Simulation summary

r2SCAN+rVV10 run on orthorhombic Br1 Cl1 Ir2 Te2 in Pmm2, orthorhombic finished: crystal density = 8.55 g/cm^3, ΔE vs. competing phases = 48 meV atom⁻¹, cohesion energy = 4.21 eV atom⁻¹, density of states at the Fermi level = 0.05 per eV per atom
r²SCAN run on trigonal H1 Ni5 Y1 in P3m1, trigonal finished: crystal density = 7.59 g/cm^3, ΔE vs. competing phases = 80 meV atom⁻¹, cohesion energy = 4.47 eV atom⁻¹, density of states at the Fermi level = 0.68 per eV per atom
r²SCAN run on CsWO3F in P1 finished: crystal density = 6.40 g/cm^3, cohesion energy = 5.61 eV atom⁻¹
r²SCAN run on trigonal H4 I3 In2 N1 in P3m1, trigonal finished: crystal density = 4.45 g/cm^3, ΔE vs. competing phases = 26 meV atom⁻¹, cohesion energy = 2.74 eV atom⁻¹
optB86b-vdW run on monoclinic Au1 Ge1 P1 in Cc, monoclinic finished: crystal density = 8.32 g/cm^3
r2SCAN+rVV10 run on tetragonal Ge1 Mn1 Te2 in I41/amd, tetragonal finished: crystal density = 6.30 g/cm^3, ΔE vs. competing phases = 50 meV atom⁻¹, cohesion energy = 3.40 eV atom⁻¹
r2SCAN+rVV10 run on monoclinic magnesium chlorite (Mg(ClO2)2) in C2/m, monoclinic finished: crystal density = 2.78 g/cm^3, ΔE vs. competing phases = 242 meV atom⁻¹, cohesion energy = 3.01 eV atom⁻¹
r²SCAN run on tetragonal As2 Ba1 Co1 Nb1 in I-4m2, tetragonal finished: crystal density = 6.60 g/cm^3, cohesion energy = 4.56 eV atom⁻¹, density of states at the Fermi level = 0.168 per eV per atom
r2SCAN+rVV10 run on orthorhombic Sc2 Se4 Sn1 in Pnma, orthorhombic finished: crystal density = 5.14 g/cm^3, ΔE vs. competing phases = 33 meV atom⁻¹, cohesion energy = 4.76 eV atom⁻¹
GGA-PBEsol run on cubic Bi1 Pd1 Zr1 in F-43m, cubic finished: crystal density = 10.03 g/cm^3, density of states at the Fermi level = 0.74 per eV per atom
r2SCAN+rVV10 run on tetragonal Ba2 H4 Rh1 in I4/mmm, tetragonal finished: crystal density = 5.03 g/cm^3, ΔE vs. competing phases = 76 meV atom⁻¹, cohesion energy = 3.36 eV atom⁻¹, density of states at the Fermi level = 0.30 per eV per atom
r²SCAN run on rhombohedral Li2 Ni2 Si2 Sr1 in R-3m, rhombohedral finished: crystal density = 3.84 g/cm^3, cohesion energy = 3.71 eV atom⁻¹, density of states at the Fermi level = 0.582 per eV per atom
r²SCAN run on monoclinic Be2 Br1 F3 in C2, monoclinic finished: crystal density = 2.68 g/cm^3, ΔE vs. competing phases = 23 meV atom⁻¹
r2SCAN+rVV10 run on hexagonal Ar1 Cl3 Hf1 in P63/mmc, hexagonal finished: crystal density = 3.94 g/cm^3, ΔE vs. competing phases = 35 meV atom⁻¹, cohesion energy = 3.76 eV atom⁻¹, density of states at the Fermi level = 0.05 per eV per atom
r²SCAN run on rhombohedral Pb1 S2 Sn1 in R-3m, rhombohedral finished: crystal density = 6.31 g/cm^3, ΔE vs. competing phases = 52 meV atom⁻¹ [measured: Pb1 S2 Sn1 (teallite, Pnma): density = 6.567 g/cm³ (calculated from X-ray cell)]
GGA-PBE run on tetragonal Bi1 Te1 Y1 in P4/nmm, tetragonal finished: crystal density = 7.80 g/cm^3, ΔE vs. competing phases = -5 meV atom⁻¹, cohesion energy = 4.06 eV atom⁻¹, density of states at the Fermi level = 0.21 per eV per atom